Crystal; Space group; Functional; Average imaginary part of the interband relative permittivity (800–2500 nm)
ZrIrAl5; P4/mmm; r²SCAN; 20